DFT results

- CsSc3Cu2Te6 (C2/m), neutral Sc-on-Te antisite (next to 3 Cu and 2 Sc), 36-atom cell, from the pure elements: r²SCAN+rVV10 (remark: doubtful: it includes the strain energy of another functional's geometry) defect formation energy 3.47 eV